Simulation summary

The reaction Al-O + HCl → Al-Cl + H-O of one molecule with one Al-O bond in Al3O3N with an amorphous structure (one representative bond, length 1.76 Å, reacting Al center with 2 O and 2 N neighbors, departing O with 3 Al at 93° and 137° relative to the bond) was studied in PBE0-D3(BJ) on r²SCAN+rVV10 geometries (remark: the same calculation in r2SCAN+rVV10 missed its lab check on reaction energies; a learned potential made the glass; other bonds change too; the search is unsure in glasses with a metal; the attacked bond doesn't fully break), where its reaction energy (from the free gas and the empty glass, negative if favourable) equals 1.64 eV.
The reaction Ga-O + HCl → Ga-Cl + H-O of one molecule with one Ga-O bond in Ga2O3 with an amorphous structure (attack on Ga bonded to 4 O, cleaving one typical 1.84 Å bond to O that links 3 Ga, at 114° and 114° to that bond) was studied in rev-vdW-DF2 on r²SCAN+rVV10 geometries (remark: the same calculation in r2SCAN+rVV10 missed its lab check on reaction energies; a learned potential made the glass; other bonds change too; the search is unsure in glasses with a metal; the molecule falls apart with no barrier; the attacked bond doesn't fully break), where its reaction energy (from the free gas and the empty glass, negative if favourable) equals 0.95 eV.